DFT results

At the HSE level, Zr3Co2Ga4 (P-6) shows a density of states within about 0.4 eV of the Fermi level of 0.358 states/eV per atom.
According to rev-vdW-DF2, the neutral point defect Se_Te in Sn3TeSe3 (P2_1/m) (28-atom cell) has a density of states within about 0.4 eV of the Fermi level of 0.372 states/eV per atom.
According to r²SCAN, BaPt4Al6 (P-6m2) has a density of states within about 0.4 eV of the Fermi level of 0.339 states/eV per atom.
According to GGA-PBEsol, Sc substituting for Sr in layered perovskite Sr2RuO4 (I4/mmm) (1 in 10) has a density of states within about 0.4 eV of the Fermi level of 0.485 states/eV per atom.
According to LDA, Ti3MoCo2Ge3 (Amm2) has a density of states within about 0.4 eV of the Fermi level of 0.639 states/eV per atom.
According to rev-vdW-DF2, the neutral point defect V_Y (site 2 of 2) in CaY2HfP4 (P2/m) (32-atom cell) has a density of states within about 0.4 eV of the Fermi level of 0.375 states/eV per atom.
According to LAK, Ba2Mg3Al (R-3m) has a density of states within about 0.4 eV of the Fermi level of 0.742 states/eV per atom.
According to HSE, the neutral point defect C_i in CaY3Ag4 (P4/mmm) (32-atom cell) has a density of states within about 0.4 eV of the Fermi level of 0.554 states/eV per atom.
At the rev-vdW-DF2 level, Mg2Ni3Si Laves phase shows a density of states within about 0.4 eV of the Fermi level of 0.439 states/eV per atom.
According to r²SCAN, the point defect I_Se (site 1 of 3) in Pt5S5Se3Te2 (P3m1) (1 in 9) has a density of states within about 0.4 eV of the Fermi level of 0.299 states/eV per atom.
At the r2SCAN+D3(BJ) level, the neutral point defect V_Cu in CaCuBN (P4/nmm) (32-atom cell) shows a density of states within about 0.4 eV of the Fermi level of 0.267 states/eV per atom.
According to r2SCAN+rVV10, the point defect Co_Pt in PtPdCuSn (I-4m2) (1 in 8) has a density of states within about 0.4 eV of the Fermi level of 0.364 states/eV per atom.